| Compound | System | Functional | Remark | Favoured charge state with the Fermi level at the valence band edge of monoclinic HfO2 [e] | Stable charge state at EF = E_CBM of monoclinic HfO2 [e] |
|---|---|---|---|---|---|
| Mg on Hf's site near the interface of monoclinic HfO2(001) on amorphous SiO2 | 1.2 Å into the monoclinic HfO2 from interface 2, at a site bonded to 7 O | HSE06 hybrid DFT | one site in one model; shallow levels aren't counted; a charge that is stable in HSE06 wasn't tried in r2SCAN | 2 | -2 |